First-principles data

Formula  Symmetry  Case  Method  Remark  Result
EuFCl(100) surface  P4/nmm  thickness t = 8.0 Å  r²SCAN  -  conduction band minimum below the vacuum level 1.37 eV
vanadium manganese telluride (VMn₃Te₈)  R-3m  2D slab, layer number N = 1  HISS  -  total magnetic moment per atom 0.87 μB per atom
CrAsTe  P2₁3  -  GGA-PBEsol  -  bulk modulus 88 GPa
IrRhNi₂Al₄ intermetallic  P4/mmm  (110) surface plane, thickness t = 10.4 Å  DFT-LDA  doubtful: it includes the strain energy of another functional's geometry  surface energy 2.17 J/m2
La₃ScSn₁₂ intermetallic  P4/mmm  neutral N interstitial, 32-site supercell  r²SCAN  doubtful  electronic DOS in a window of about ±0.4 eV centered on the Fermi energy 0.499 states/eV per atom
W₂SSeTe₂  P3m1  substitutional Cl on the S site, substituted fraction x = 1/4  rev-vdW-DF2  -  substitution energy E_sub 1.38 eV
VWFe2  P4/mmm  -  PBEsol+SOC  -  electronic DOS in a window of about ±0.2 eV centered on the Fermi energy 0.524 states/eV per atom
Pd₆AgBi intermetallic  P4/mmm  -  r²SCAN  -  electronic DOS in a window of about ±0.4 eV centered on the Fermi energy 0.716 states/eV per atom
WSTe  F-43m  substitutional As on the S site, substituted fraction x = 1/16  vdW-DF2  doubtful: it includes the strain energy of another functional's geometry  substitution energy E_sub 1.22 eV
A15 niobium-tin  Pm-3n  substitutional Sb on the Sn site, substituted fraction x = 1/8  AM05  -  electronic DOS in a window of about ±0.4 eV centered on the Fermi energy 1.156 states/eV per atom
CaY₃Bi₄ intermetallic  P2/c  (110) surface plane, thickness t = 11.2 Å  r2SCAN+SOC  doubtful  electronic DOS in a window of about ±0.2 eV centered on the Fermi energy 0.461 states/eV per atom
TaPd₂ intermetallic  Immm  substitutional In on the Ta site, substituted fraction x = 1/9  PET-OMAD-S (machine-learned potential)  -  substitution energy E_sub 0.51 eV
LaTiPO  P4/nmm  substitutional Zr on the La site, substituted fraction x = 1/8  GGA-PBEsol  -  electronic DOS in a window of about ±0.4 eV centered on the Fermi energy 0.532 states/eV per atom
ZrRh3Zn2  P-3m1  (10-10) surface, 11.3 Å film  HSE  -  electronic DOS in a window of about ±0.2 eV centered on the Fermi energy 0.302 states/eV per atom
VW₂Cr₃ intermetallic  P4/mmm  (101) surface plane, thickness t = 11.2 Å  r²SCAN  -  electronic DOS in a window of about ±0.2 eV centered on the Fermi energy 0.733 states/eV per atom
Rh₃In₄ intermetallic  R-3m  (0001) surface plane, thickness t = 7.2 Å  LDA (VWN)  -  electronic DOS in a window of about ±0.2 eV centered on the Fermi energy 0.601 states/eV per atom